Calculated properties

| crystal | system | functional | remark | shortest Cl–Pd_surf bond distance [Å] | length of the longest bond from chlorine to surface palladium [Å] | vertical position with respect to the top non-H surface atom prior to adsorption [Å] |
|---|---|---|---|---|---|---|
| clean (111) surface of palladium | Cl atom (bonded to 3 Pd of the surface; one of 2 alike) of reacted Cl2 (split into 2 × Cl (on Pd)), adsorbed at a surface density of 0.95 × 10¹⁴ per cm² | r2SCAN+rVV10 | other products may be lower | 2.42 | 2.43 | 1.8 |